Simulation summary

Ti (P6/mmm), (11-20) surface plane, 6.8 Å slab / DFT (PBEsol) / surface energy σ 2.30 J/m² [experiment: Ti (phase not stated): mean surface energy 1.69 J/m² (at the melting point)]
SnGe2WO8 (Cmm2), Ga substituting for Ge (site 2 of 2), 1 in 4 / DFT (PBEsol) / electronic density of states near the Fermi level (within about 0.4 eV) 0.211 states/eV per atom
W3TaS8 (Cm) / r²SCAN+rVV10 (remark: doubtful) / electronic density of states near the Fermi level (within about 0.4 eV) 0.214 states/eV per atom
Mo4ZrHf (F-43m), Sc_Zr, 1 out of 4 / DFT (PBEsol) / substitution energy E_sub 0.43 eV